At the a collision-limit estimate on PBE0-D3(BJ) level, the gas-phase reaction Y(MeCp)3 → Y(MeCp)2 + MeCp (remark: not checked against measurements) shows an upper-limit estimate of log10(k_∞ / s⁻¹) at T = 200 °C of -20.5, an upper-limit estimate of log10(k_∞ / s⁻¹) at T = 300 °C of -13.2 and an upper-limit estimate of log10(k_∞ / s⁻¹) at T = 400 °C of -8.2.
At the a collision-limit estimate on CCSD(T)//PBE0-D3(BJ) level, the gas-phase reaction AlH2(OtBu) → AlH2 + OtBu (remark: not checked against measurements) shows an upper-limit estimate of log10(k_∞ / s⁻¹) at T = 200 °C of -36.1, an upper-limit estimate of log10(k_∞ / s⁻¹) at T = 300 °C of -26.6 and an upper-limit estimate of log10(k_∞ / s⁻¹) at T = 400 °C of -19.9.
According to a collision-limit estimate on CCSD(T)//PBE0-D3(BJ), the gas-phase reaction GaCl2(OSiH3) → GaCl2 + OSiH3 (remark: not checked against measurements) has an upper-limit estimate of log10(k_∞ / s⁻¹) at T = 200 °C of -30.4, an upper-limit estimate of log10(k_∞ / s⁻¹) at T = 300 °C of -21.8 and an upper-limit estimate of log10(k_∞ / s⁻¹) at T = 400 °C of -15.8.
At the a collision-limit estimate on r²SCAN-D4//PBE0-D3(BJ) level, the gas-phase reaction SnH3(OtBu) → SnH3 + OtBu (remark: not checked against measurements) shows an upper-limit estimate of log10(k_∞ / s⁻¹) at T = 200 °C of -15.1, an upper-limit estimate of log10(k_∞ / s⁻¹) at T = 300 °C of -9.3 and an upper-limit estimate of log10(k_∞ / s⁻¹) at T = 400 °C of -5.2.
According to a collision-limit estimate on CCSD(T)//PBE0-D3(BJ), the gas-phase reaction YCl2(NEt2) → YCl2 + NEt2 (remark: not checked against measurements) has an upper-limit estimate of log10(k_∞ / s⁻¹) at T = 200 °C of -22.6, an upper-limit estimate of log10(k_∞ / s⁻¹) at T = 300 °C of -15.3 and an upper-limit estimate of log10(k_∞ / s⁻¹) at T = 400 °C of -10.1.
According to a collision-limit estimate on ωB97M-V//PBE0-D3(BJ), the gas-phase reaction Si(NHtBu)(NMe2)3 → Si(NMe2)3 + NHtBu (remark: not checked against measurements) has an upper-limit estimate of log10(k_∞ / s⁻¹) at T = 200 °C of -27.9, an upper-limit estimate of log10(k_∞ / s⁻¹) at T = 300 °C of -19.3 and an upper-limit estimate of log10(k_∞ / s⁻¹) at T = 400 °C of -13.3.
According to a collision-limit estimate on ωB97M(2)//PBE0-D3(BJ), the gas-phase reaction Co(MeCp)(CO)2 → Co(MeCp)(CO) + CO (remark: not checked against measurements; far from the other functionals) has an upper-limit estimate of log10(k_∞ / s⁻¹) at T = 200 °C of -14.9, an upper-limit estimate of log10(k_∞ / s⁻¹) at T = 300 °C of -9.0 and an upper-limit estimate of log10(k_∞ / s⁻¹) at T = 400 °C of -4.9.
At the a collision-limit estimate on ωB97M-V//PBE0-D3(BJ) level, the gas-phase reaction ReCp(CO)2(PH3) → ReCp(CO)2 + PH3 (remark: not checked against measurements) shows an upper-limit estimate of log10(k_∞ / s⁻¹) at T = 200 °C of -7.3, an upper-limit estimate of log10(k_∞ / s⁻¹) at T = 300 °C of -2.9 and an upper-limit estimate of log10(k_∞ / s⁻¹) at T = 400 °C of 0.2.